Computed values

Compound, Symmetry, Case, Method, Remark, Result
TaWS2Te2, P3m1, "Sb substituting for Te (site 2 of 4), 1 in 12", OFR2, "doubtful: the average over energy may be far from the value at the Fermi level itself, and can even change the other way", average DOS within approximately ±0.4 eV of the Fermi level 0.496 states/eV per atom
Mo2CoNi, "I4/mmm, No. 139", -, r2SCAN+rVV10, -, average DOS within approximately ±0.4 eV of the Fermi level 0.703 states/eV per atom; spin polarisation near the Fermi level 24.41 %; maximum spin magnetic moment on a single atom 1.317 μ_B
Ba3Ti4O9, "R-3m, No. 166", "neutral vacant titanium site (VTi) (site 2 of 2), 32-atom supercell", r2SCAN+rVV10, -, average DOS within approximately ±0.4 eV of the Fermi level 0.219 states/eV per atom; spin polarisation near the Fermi level 69.74 %; total magnetization of the cell 3.998 μ_B; maximum spin magnetic moment on a single atom 0.592 μ_B
Ba2Au4Sn3Sb, C222, "K substituting for Ba, 1 in 6", rev-vdW-DF2, -, average DOS within approximately ±0.4 eV of the Fermi level 0.446 states/eV per atom
BaAgPdZn2, F222, -, r2SCAN+SOC, -, average DOS within approximately ±0.4 eV of the Fermi level 0.427 states/eV per atom
Hf2AuN, "P63/mmc, No. 194", "substitutional silver impurity at the gold site (AgAu), 1-in-8 replacement", r2SCAN+D3(BJ)-ATM+SOC, -, average DOS within approximately ±0.4 eV of the Fermi level 0.405 states/eV per atom
TaMoIr4Co2, "Pm, No. 6", -, BLYP, -, average DOS within approximately ±0.4 eV of the Fermi level 0.711 states/eV per atom
Sc2Ir6B, "Fm-3m, No. 225", "substitutional yttrium impurity at the scandium site (YSc), 1-in-8 replacement", r2SCAN+SOC, doubtful, average DOS within approximately ±0.4 eV of the Fermi level 0.489 states/eV per atom